With PBEsol, we obtain for As1 Au1 in Imma a lowest q = 0 optical phonon frequency ν_opt (minus sign if imaginary) of 47.53 cm-1.
Calculations on BaCaO2 in P63/mmc with HISS yield a lowest q = 0 optical phonon frequency ν_opt (minus sign if imaginary) of 69.65 cm-1.
Calculations on CoPt3 in Pm-3m (+3% biaxial strain in the (001) plane, other dimensions held) with HSE06 yield a lowest q = 0 optical phonon frequency ν_opt (minus sign if imaginary) of 93.73 cm-1.
Calculations on HfZrNbN3 in P63mc with PBEsol yield a lowest q = 0 optical phonon frequency ν_opt (minus sign if imaginary) of 64.41 cm-1, a phonon-limited in-plane resistivity ρab at room temperature of 42.04 μΩ-cm, an e-ph resistivity at room temperature (I ∥ c) of 33.67 μΩ-cm, a total EPC strength λ of 0.334 and a mean free path le of conduction electrons at room temperature of 8.575 nm.
Calculations on ZnCd2Se3 in P3m1 with r²SCAN yield a lowest q = 0 optical phonon frequency ν_opt (minus sign if imaginary) of 22.91 cm-1.
Calculations on Rb1 Rh1 Te2 in R3̄m with SevenNet-0 (machine-learned potential) yield a lowest q = 0 optical phonon frequency ν_opt (minus sign if imaginary) of 48.48 cm-1.
Calculations on Al1 Au1 Ti1 Zn1 in Pmmm (at the lattice parameters of TiAuZnGa) with r²SCAN yield a lowest q = 0 optical phonon frequency ν_opt (minus sign if imaginary) of 94.63 cm-1.
Calculations on Bi3 In1 Se6 in R3m with r2SCAN+D3(BJ) yield a lowest q = 0 optical phonon frequency ν_opt (minus sign if imaginary) of 16.39 cm-1.
With PET-OMat-S+D3(BJ) (machine-learned potential), we obtain for Mo1 S1 Te1 in Cm (+1.5% uniaxial strain parallel to [010]) a lowest q = 0 optical phonon frequency ν_opt (minus sign if imaginary) of 83.29 cm-1.
With HISS, we obtain for Ir1 Rh1 S6 Sr1 in P312 (remark: doubtful: it relaxed to a cell whose proportions differ from the given one's by over 8%) a lowest q = 0 optical phonon frequency ν_opt (minus sign if imaginary) of -373.0 cm-1.
With PET-OMAD-S+D3(BJ) (machine-learned potential), we obtain for Al1 Ir1 Os1 Ti1 in F4̄3m a lowest q = 0 optical phonon frequency ν_opt (minus sign if imaginary) of 190.9 cm-1.
With PET-OMat-S+D3(BJ) (machine-learned potential), we obtain for In2Se2BrI in Cm (on the lattice of In2Te2BrI) a lowest q = 0 optical phonon frequency ν_opt (minus sign if imaginary) of 23.46 cm-1.